When an N atom (bonded to 2 C and Si, and to Si of the surface) of intact adsorbed SiMe3(NMe2) on clean (100) surface of silicon with p(2×2) ordering of buckled dimers (coverage 0.85 per nm²) is calculated with PBEsol ΔSCF on r2SCAN+rVV10 geometries (remark: its lab check passed, but had no case like this), the BE(N 1s) relative to E_vac of the surface prior to adsorption (single-line experimental calibration) is 405.45 eV.
When a surface N atom (bonded to 2 H and Si; accepting an H bond from N, donating an H bond to N; level with the surface's top heavy atom; one of 6 alike) of Si3N4(10-10) (β phase, NH2: 4.5 nm⁻², NH: 4.5 nm⁻²) is calculated with PBEsol ΔSCF on r2SCAN+rVV10 geometries (remark: its lab check passed, but had no case like this), the nitrogen 1s ionisation energy referred to the vacuum level and calibrated against one measured line is 402.47 eV and the N 1s core-level shift with respect to the substrate line is 1.00 eV.
We ran HSE06 ΔSCF on r2SCAN+rVV10 geometries on an N atom (in C2H8NSi; bonded to 2 C and Si, and to Zn of the surface) of reacted SiH3(NMe2) (split into C2H8NSi (on O and Zn) and H (on Ga)) on clean amorphous InGaZnO4 surface (coverage 0.86 per nm²) (remark: its lab check passed, but had no case like this; one small patch, and a learned potential made the glass; other products may be lower) and found that its BE(N 1s) relative to E_vac of the surface prior to adsorption (single-line experimental calibration) is 405.62 eV.
When an N atom (in H4HfN2; bonded to 2 H and Hf; accepting an H bond from N; one of 2 alike) of the adsorbed product of the step N-H* + N-Hf(NH2)3* → (N)2Hf(NH2)2* + NH3 (earlier: HfCl4 binds at N-H and loses Cl as HCl, then NH3 replaces the grafted group's Cl with NH2, releasing HCl (three times)) on AlN(10-10), with one NH2 on each top Al and one H on each top N (coverage 1.08 per nm²) is calculated with PBEsol ΔSCF on r2SCAN+rVV10 geometries (remark: its lab check passed, but had no case like this; the product may have lower forms), the BE(N 1s) relative to E_vac of the surface prior to adsorption (single-line experimental calibration) is 402.22 eV and the N 1s core-level shift with respect to the substrate line is 1.27 eV.
We ran HSE06 ΔSCF on r2SCAN+rVV10 geometries on an N atom (bonded to H, N and C) of gaseous 1,3-diisopropyltriazene (Htriaz) (isolated molecule) and found that its nitrogen 1s ionisation energy referred to the vacuum level and calibrated against one measured line is 405.42 eV and its XPS chemical shift of N 1s vs. N bonded to 3 H in NH3(g) is -0.10 eV.
We ran r2SCAN ΔSCF on r2SCAN+rVV10 geometries on an N atom (in C6H18HfMgN3O; bonded to 2 C, Hf and Mg) of the adsorbed product of the step Mg-O-H* + Hf(NMe2)4 → Mg-O-Hf(NMe2)3* + HNMe2 (earlier: MgCp2 binds at O-H and loses Cp as CpH, then H2O replaces the grafted group's Cp with OH, releasing CpH) on α-cristobalite SiO2(101) with 4.9 single silanols per nm² (coverage 0.61 per nm²) (remark: its lab check passed, but had no case like this; the product may have lower forms) and found that its BE(N 1s) relative to E_vac of the surface prior to adsorption (single-line experimental calibration) is 403.93 eV.
We ran HSE06 ΔSCF on r2SCAN+rVV10 geometries on an N atom (bonded to 2 H and N, and to Hf of the surface) of intact adsorbed N2H4 on amorphous HfO2 surface with OH at an areal density of 6.7 nm⁻² (coverage 0.84 per nm²) (remark: its lab check passed, but had no case like this; one small patch, and a learned potential made the glass) and found that its BE(N 1s) relative to E_vac of the surface prior to adsorption (single-line experimental calibration) is 406.01 eV.
We ran PBEsol ΔSCF on HSE06 geometries on the mean line of the regular N atoms inside the amorphous Si3N4 in a stack of Si3N4 on Si(001) (remark: one small model of the interface) and found that its N 1s core-level binding energy referenced to the Si VBM, calibrated against one measured line is 397.80 eV.
When an N atom (bonded to 2 C and Si, and to Si of the surface; one of 2 alike) of intact adsorbed SiH2(NEt2)2 on bare CoSi2(111), ending in a Si-Co-Si trilayer (coverage 0.91 per nm²) is calculated with PBEsol ΔSCF on r2SCAN+rVV10 geometries (remark: its lab check passed, but had no case like this; partly dissociated, with a bond stretched by over 18%; at best metastable, as a reacted form is lower), the N 1s core-level binding energy (CLBE, Fermi-level reference, aligned to one measured peak) is 398.63 eV.
When an N atom (bonded to 2 C and Ti, and to Ru of the surface; one of 3 alike) of intact adsorbed Ti(NMe2)4 on Ru(0001) (clean surface) (coverage 0.99 per nm²) is calculated with PBEsol ΔSCF on r2SCAN+rVV10 geometries (remark: its lab check passed, but had no case like this), the N 1s core-level binding energy (CLBE, Fermi-level reference, aligned to one measured peak) is 398.79 eV.
When an N atom (bonded to 6 Ti at 2.11 to 2.13 Å; 4.2 Å into the electrode from the electrode's outer plane) in a stack of amorphous Al2O3 layer between (001)-oriented TiN electrodes is calculated with LAK ΔSCF on r2SCAN geometries (remark: atoms' shifts narrowly missed their lab check; one small model of the interface; the stack has a lower, rebuilt form), the N 1s core-electron binding energy (CEBE) from the Fermi level, with one-line calibration to experiment is 397.06 eV and the N 1s core-level shift relative to the mean binding energy inside the electrode is 0.00 eV.
We ran HSE06 ΔSCF on r2SCAN+rVV10 geometries on an N atom (in C6H18N3Sn; bonded to 2 C and Sn) of the adsorbed product of the step O-H* + Sn(NMe2)4 → O-Sn(NMe2)3* + HNMe2 on hydroxylated wz-ZnO(0001) (5.6 μ-OH nm⁻²) (coverage 0.92 per nm²) (remark: its lab check passed, but had no case like this; the slab has an unscreened polarization field; the slab's own field lowers the top's lines by roughly 0.2 eV against the substrate's; the product may have lower forms) and found that its BE(N 1s) relative to E_vac of the surface prior to adsorption (single-line experimental calibration) is 401.13 eV.
We ran PBEsol ΔSCF on r2SCAN+rVV10 geometries on an N atom (bonded to 2 C, and to Cu of the surface) of intact adsorbed pyridine on Cu(100) (clean surface) (coverage 0.99 per nm²) (remark: its lab check passed, but had no case like this) and found that its N 1s core-level binding energy (CLBE, Fermi-level reference, aligned to one measured peak) is 398.15 eV.
When an N atom (in a molecule with no bond to the surface; bonded to 2 H and C; accepting an H bond from O) of intact adsorbed aniline on hydroxyl-terminated α-Al2O3(0001) at a bridging OH coverage of 15.3 nm⁻² (coverage 0.73 per nm²) is calculated with PBEsol ΔSCF on r2SCAN+rVV10 geometries, the BE(N 1s) relative to E_vac of the surface prior to adsorption (single-line experimental calibration) is 404.78 eV.
When an N atom (in C8H25HfN4; bonded to 2 C and Hf, and to Ti of the surface) of reacted Hf(NMe2)4 (turned into C8H25HfN4 (with H from the slab, on O and Ti)) on hydroxylated (001) face of anatase-phase TiO2 bearing 4.7 terminal OH groups per square nanometer (coverage 0.78 per nm²) is calculated with PBEsol ΔSCF on r2SCAN+rVV10 geometries (remark: its lab check passed, but had no case like this; the real surface's full reconstruction is left out; other products may be lower), the BE(N 1s) relative to E_vac of the surface prior to adsorption (single-line experimental calibration) is 403.29 eV.
We ran r2SCAN ΔSCF on r2SCAN+rVV10 geometries on an N atom (bonded to 2 C, and to Mo of the surface) of intact adsorbed pyridine on Mo(110) (clean surface) (coverage 0.89 per nm²) (remark: its lab check passed, but had no case like this) and found that its N 1s core-level binding energy (CLBE, Fermi-level reference, aligned to one measured peak) is 398.03 eV.
We ran PBEsol ΔSCF on r2SCAN+rVV10 geometries on an N atom (in H5NSi3; bonded to 3 Si, and to Co of the surface) of reacted trisilylamine (split into H8NSi3 (on Co) and H (on Co)) on Co(0001) (clean surface) (coverage 1.19 per nm²) (remark: its lab check passed, but had no case like this; other products may be lower) and found that its N 1s core-level binding energy (CLBE, Fermi-level reference, aligned to one measured peak) is 397.39 eV.
When an N atom (bonded to 6 Ti at 2.04 to 2.10 Å; 3.0 Å from the defect's centre; 1.1 Å into the electrode from the electrode's outer plane that the polarization points towards) at O on N's site (1.1 Å into the electrode from the electrode's outer plane that the polarization points towards) in a stack of orthorhombic Hf0.5Zr0.5O2 sandwiched between two TiN(111) electrodes with 5.6 extra O/nm² is calculated with r2SCAN ΔSCF (remark: atoms' shifts narrowly missed their lab check; one small model of the interface; the oxide has a head-to-head domain wall), the N 1s core-electron binding energy (CEBE) from the Fermi level, with one-line calibration to experiment is 397.81 eV and the ΔBE of N 1s (reference: mean line inside the electrode, defect absent) is 0.84 eV.
We ran PBEsol ΔSCF on r2SCAN+rVV10 geometries on an N atom (bonded to C and Ta) of gaseous (tert-butylimido)tris(dimethylamido)tantalum (Ta(NtBu)(NMe2)3) (isolated molecule) (remark: its lab check passed, but lacked some of these elements) and found that its nitrogen 1s ionisation energy referred to the vacuum level and calibrated against one measured line is 401.91 eV and its XPS chemical shift of N 1s vs. N bonded to 3 H in NH3(g) is -3.61 eV.
When an N atom (in C6H18N3Si; bonded to 2 C and Si, and to Al of the surface; one of 2 alike) of reacted SiH(NMe2)3 (split into C6H18N3Si (on Al and Ni) and H (on Ni)) on bare NiAl (110) substrate (coverage 1.08 per nm²) is calculated with RPBE ΔSCF on r2SCAN+rVV10 geometries (remark: its lab check passed, but had no case like this; other products may be lower; the hole is probably overscreened in this small cell), the N 1s core-level binding energy (CLBE, Fermi-level reference, aligned to one measured peak) is 399.29 eV.
We ran PBEsol ΔSCF on r2SCAN+rVV10 geometries on an N atom (in C2H6N; bonded to 2 C, and to 2 Zr of the surface) of the adsorbed product of the step SiMe3(NMe2) → SiMe3* + NMe2* on bare (-111) surface of monoclinic ZrO2 (coverage 0.75 per nm²) (remark: its lab check passed, but had no case like this; the product may have lower forms) and found that its BE(N 1s) relative to E_vac of the surface prior to adsorption (single-line experimental calibration) is 402.90 eV.
When an N atom (bonded to 3 C, and to Ir of the surface) of intact adsorbed NMe3 on Ir(111) (clean surface) (coverage 0.98 per nm²) is calculated with RPBE ΔSCF on r2SCAN+rVV10 geometries (remark: its lab check passed, but had no case like this), the N 1s core-level binding energy (CLBE, Fermi-level reference, aligned to one measured peak) is 400.07 eV.
When an N atom (bonded to 2 N, and to Si of the surface) of intact adsorbed benzotriazole on bare NiSi(010), in the setting Pnma, whose b is the shortest axis (coverage 0.89 per nm²) is calculated with PBEsol ΔSCF on r2SCAN+rVV10 geometries (remark: its lab check passed, but had no case like this; the thin slab distorts; the surface is metastable, as it has a lower form), the N 1s core-level binding energy (CLBE, Fermi-level reference, aligned to one measured peak) is 399.64 eV.
When a surface N atom (bonded to 5 Ti, and to Ru of the adsorbate; 0.1 Å below the adsorbate-free surface's top heavy atom) beside the adsorbed product of the step RuO4 → RuO3* + O* on bare TiN (100) substrate (coverage 0.86 per nm²) is calculated with PBEsol ΔSCF on r2SCAN+rVV10 geometries (remark: its lab check passed, but had no case like this; may be in another magnetic state; the product may have lower forms), the N 1s core-level binding energy (CLBE, Fermi-level reference, aligned to one measured peak) is 397.42 eV and the N 1s core-level shift with respect to the substrate line is -0.02 eV.